{"formula": "mercurous sulfate", "sg": "No. 13", "xc": "r²SCAN", "ρ [g cm⁻³]": 6.98, "formation energy ΔEcp relative to the most competing phases [meV per atom]": -78, "cohesive energy of the solid [eV/atom]": 3.23}
{"formula": "RhNbO4", "sg": "No. 65", "xc": "r²SCAN", "ρ [g cm⁻³]": 6.45, "cohesive energy of the solid [eV/atom]": 5.90}
{"formula": "Hg4B6O11", "sg": "No. 8", "xc": "r2SCAN+rVV10", "ρ [g cm⁻³]": 6.73, "cohesive energy of the solid [eV/atom]": 5.36}
{"formula": "La2Ir3Si2", "sg": "No. 38", "xc": "GGA-PBE", "ρ [g cm⁻³]": 10.65, "cohesive energy of the solid [eV/atom]": 6.60, "density of states at the Fermi level [per eV per atom]": 0.61}
{"formula": "Sr2NiIrO6", "sg": "No. 87", "xc": "r²SCAN", "ρ [g cm⁻³]": 7.18, "formation energy ΔEcp relative to the most competing phases [meV per atom]": -41, "cohesive energy of the solid [eV/atom]": 5.17}
{"formula": "LiTiMnH6", "sg": "No. 216", "xc": "r²SCAN", "ρ [g cm⁻³]": 3.43, "formation energy ΔEcp relative to the most competing phases [meV per atom]": -9, "cohesive energy of the solid [eV/atom]": 2.93}
{"formula": "Mo9H11", "sg": "No. 166", "xc": "r²SCAN", "ρ [g cm⁻³]": 8.83, "formation energy ΔEcp relative to the most competing phases [meV per atom]": 9, "cohesive energy of the solid [eV/atom]": 3.81, "density of states at the Fermi level [per eV per atom]": 0.29}
{"formula": "MgMnO2(OH)2", "sg": "No. 6", "xc": "r²SCAN", "ρ [g cm⁻³]": 3.84, "cohesive energy of the solid [eV/atom]": 4.53}
{"formula": "Cs2RhTlH6", "sg": "Fm-3m", "xc": "r²SCAN", "ρ [g cm⁻³]": 5.71, "formation energy ΔEcp relative to the most competing phases [meV per atom]": 53, "cohesive energy of the solid [eV/atom]": 2.54}
{"formula": "Ba3GaO3(BO3)", "sg": "No. 4", "case": "non-spin-polarized", "xc": "r2SCAN+U", "ρ [g cm⁻³]": 5.38}
{"formula": "CoRhO2", "sg": "No. 166", "xc": "r²SCAN", "ρ [g cm⁻³]": 8.12, "formation energy ΔEcp relative to the most competing phases [meV per atom]": 5, "cohesive energy of the solid [eV/atom]": 5.00, "density of states at the Fermi level [per eV per atom]": 0.54}
{"formula": "silver dichloride", "sg": "No. 61", "xc": "GGA-PBE", "ρ [g cm⁻³]": 3.70, "formation energy ΔEcp relative to the most competing phases [meV per atom]": 20, "cohesive energy of the solid [eV/atom]": 2.16, "density of states at the Fermi level [per eV per atom]": 0.85}
{"formula": "CoTcCl6", "sg": "P4/n", "xc": "r2SCAN+U", "ρ [g cm⁻³]": 2.59}
{"formula": "VRuPd2", "sg": "No. 123", "xc": "r²SCAN", "ρ [g cm⁻³]": 10.76, "cohesive energy of the solid [eV/atom]": 4.99, "density of states at the Fermi level [per eV per atom]": 0.92}
{"formula": "barium hexafluorotitanate", "sg": "No. 166", "xc": "r²SCAN", "ρ [g cm⁻³]": 4.34, "formation energy ΔEcp relative to the most competing phases [meV per atom]": -96, "cohesive energy of the solid [eV/atom]": 5.47}
{"formula": "HfBr3", "sg": "P63/mcm", "xc": "r2SCAN+rVV10", "ρ [g cm⁻³]": 5.82}
{"formula": "Mn2Fe4AlS8", "sg": "No. 38", "xc": "r²SCAN", "ρ [g cm⁻³]": 3.36, "formation energy ΔEcp relative to the most competing phases [meV per atom]": 72, "cohesive energy of the solid [eV/atom]": 4.24, "density of states at the Fermi level [per eV per atom]": 0.39}
{"formula": "SrIn3", "sg": "No. 194", "xc": "r²SCAN", "ρ [g cm⁻³]": 6.20, "formation energy ΔEcp relative to the most competing phases [meV per atom]": 57, "cohesive energy of the solid [eV/atom]": 2.68, "density of states at the Fermi level [per eV per atom]": 0.57}
{"formula": "NiFeSe2", "sg": "No. 51", "xc": "r2SCAN+rVV10", "ρ [g cm⁻³]": 6.72, "cohesive energy of the solid [eV/atom]": 4.10}
{"formula": "Mn3GaAs", "sg": "No. 129", "xc": "GGA-PBE", "ρ [g cm⁻³]": 7.43, "formation energy ΔEcp relative to the most competing phases [meV per atom]": 39, "cohesive energy of the solid [eV/atom]": 3.58, "density of states at the Fermi level [per eV per atom]": 0.58}
{"formula": "LaFeSi", "sg": "No. 129", "xc": "GGA-PBE", "ρ [g cm⁻³]": 6.12, "formation energy ΔEcp relative to the most competing phases [meV per atom]": -59, "cohesive energy of the solid [eV/atom]": 5.15, "density of states at the Fermi level [per eV per atom]": 0.95}
{"formula": "HfTaAs", "sg": "No. 62", "xc": "r²SCAN", "ρ [g cm⁻³]": 13.51, "formation energy ΔEcp relative to the most competing phases [meV per atom]": -27, "cohesive energy of the solid [eV/atom]": 6.52, "density of states at the Fermi level [per eV per atom]": 0.46}
{"formula": "Pd3Hg3Pb4", "sg": "No. 229", "xc": "r²SCAN", "ρ [g cm⁻³]": 12.36, "formation energy ΔEcp relative to the most competing phases [meV per atom]": 11, "cohesive energy of the solid [eV/atom]": 2.68, "density of states at the Fermi level [per eV per atom]": 0.31}
{"formula": "CaFe2SiO6", "sg": "No. 9", "xc": "r2SCAN+U", "ρ [g cm⁻³]": 3.96}
{"formula": "Ti2TaC2", "sg": "No. 12", "xc": "GGA-PBE", "ρ [g cm⁻³]": 8.04, "formation energy ΔEcp relative to the most competing phases [meV per atom]": -35, "cohesive energy of the solid [eV/atom]": 7.66, "density of states at the Fermi level [per eV per atom]": 0.29}
{"formula": "V6SeS11", "sg": "No. 157", "xc": "r2SCAN+rVV10", "ρ [g cm⁻³]": 3.81, "formation energy ΔEcp relative to the most competing phases [meV per atom]": 39, "cohesive energy of the solid [eV/atom]": 4.70}
{"formula": "Mg3Sn", "sg": "No. 221", "xc": "GGA-PBE", "ρ [g cm⁻³]": 3.51, "formation energy ΔEcp relative to the most competing phases [meV per atom]": 6, "cohesive energy of the solid [eV/atom]": 2.05, "density of states at the Fermi level [per eV per atom]": 0.37}
{"formula": "LiSmSe2", "sg": "No. 166", "xc": "GGA-PBEsol", "ρ [g cm⁻³]": 5.64}
{"formula": "LaAuAl", "sg": "No. 62", "xc": "r²SCAN", "ρ [g cm⁻³]": 8.67, "cohesive energy of the solid [eV/atom]": 4.44, "density of states at the Fermi level [per eV per atom]": 0.82}
{"formula": "Cs2MnTe2", "sg": "No. 72", "xc": "r2SCAN+rVV10", "ρ [g cm⁻³]": 4.47, "formation energy ΔEcp relative to the most competing phases [meV per atom]": -33, "cohesive energy of the solid [eV/atom]": 3.12}
{"formula": "Zr5Al4", "sg": "P63/mcm", "xc": "r²SCAN", "ρ [g cm⁻³]": 5.24, "formation energy ΔEcp relative to the most competing phases [meV per atom]": 64, "cohesive energy of the solid [eV/atom]": 5.21, "density of states at the Fermi level [per eV per atom]": 0.68}
{"formula": "Ra2RuBr6", "sg": "No. 225", "xc": "r2SCAN+rVV10", "ρ [g cm⁻³]": 6.46, "formation energy ΔEcp relative to the most competing phases [meV per atom]": 41, "cohesive energy of the solid [eV/atom]": 3.86}